Simulation summary

| Formula | Space group | Functional | Calculated E_g [eV] |
|---|---|---|---|
| orthorhombic F₇In₂K | Cmmm, orthorhombic | ωB97X | 11.21 |